First-principles data

hybrid DFT (HSE06) run on InGa4P5 (I-4m2), (100) surface, 5.9 Å film finished: computed band gap = 0.9 eV
hybrid DFT (HSE06) run on monoclinic MgY2Te4 (C2/m), (0 1 0) surface, 8.5 Å film finished: computed band gap = 2.5 eV
PET-OMat-S (machine-learned potential) run on Zr3RhCo2Ga3 (P-62m) finished: energy of formation = -0.7 eV/atom
DFT-LDA run on rhombohedral Cd3Zn4Se7 (R3) finished: computed widest gap near the Fermi level = 0.641 eV, computed gap between filled and empty levels = 0.641 eV
DFT (r2SCAN) run on orthorhombic Co3Ni (Pmmn) finished: density of states within about 0.2 eV of the Fermi level = 0.594 states/eV per atom, spin polarisation near the Fermi level = -59.78 %, largest spin moment on one atom = 1.907 μB
PBEsol+DMFT run on cubic Ba4FeBi3O12 (Im-3m), neutral O vacancy defect (next to 2 Bi), 40-atom cell finished: largest lasting moment of a d shell in the paramagnet = 4.386 μB, largest instantaneous moment of a d shell = 4.461 μB
TASK run on cubic LaCrF6 (Fm-3m), (0 0 1) surface, 4.2 Å film finished: net moment = 0.4 μB/atom
r2SCAN+D3(BJ) run on rutile GeO2 (P42/mnm), Mo substituting for Ge, 1 in 8 finished: substitution energy = 0.2 eV
hybrid DFT (HSE06) run on Y3Ag8 (C2/m), (100) surface, 9.1 Å film finished: computed band gap = 0.0 eV
DFT (PBEsol) run on monoclinic Y8P4Se3 (C2/m), neutral P vacancy defect (site 2 of 3), 30-atom cell finished: density of states within about 0.4 eV of the Fermi level = 0.426 states/eV per atom
hybrid DFT (HSE06) run on Pt7SnSb2 (I4/mmm), (100) surface, 7.9 Å film finished: work function = 4.6 eV
DFT (r2SCAN) run on tetragonal Co8AlB3 (P422) finished: energy of formation = -0.1 eV/atom
DFT (r2SCAN) run on HfTi6SiC4 (P-6m2), neutral Ti vacancy (site 3 of 3), 48-atom cell finished: density of states within about 0.4 eV of the Fermi level = 0.434 states/eV per atom
DFT (PBEsol) run on hexagonal YCu3Ga2 (P6/mmm), Zn substitutional on Ga, 1 in 12 finished: density of states within about 0.4 eV of the Fermi level = 0.475 states/eV per atom
DFT (PBEsol) run on UGa3 (Pm-3m), Pb substituting for Ga, 1 in 24 finished: lattice constant a = 4.222 Å, mean distance from the doped site to its 12 nearest neighbours = 3.064 Å, change in volume per atom = 1.701 %
hybrid DFT (HSE06) run on monoclinic gallium(III) sulfide, Sb substitutional on S (site 1 of 3), 1 in 24 finished: computed widest gap near the Fermi level = 1.207 eV, computed gap between filled and empty levels = 1.077 eV, net spin moment of the cell = 1 μB, largest spin moment on one atom = 0.336 μB; vs experiment: undoped Ga2S3 (Cc): band gap = 3.2 eV